formula  space group  method  result
BaCaCo4Mg4Sn8Sr2  I4/mmm  r2SCAN meta-GGA  computed band gap 0.00 eV
C12H10Cl2ZnN2O4  P-1  r2SCAN+D3(BJ)  volume per atom 10.3 Å^3/atom
boron monosulfide (BS)  P63mc  r2SCAN+rVV10  density of states N(E) averaged over approximately EF ± 0.2 eV 0.311 states/eV per atom; total energy with respect to the R-3m structure 948.4 meV/atom
BrLiO2  Cmcm  MACE-MPA-0+D3(BJ) (machine-learned potential)  modulus of rigidity (Hill average) 15.65 GPa; Hill-averaged Young's modulus 39.70 GPa; νH 0.268